At the r²SCAN with HSE06 band edges level, a S vacancy in orthorhombic SrAg2SiS4 [I222] (in the growth that favours it most) (remark: further charges may be stable) shows an E_form at the VBM (q = 0) of 1.62 eV.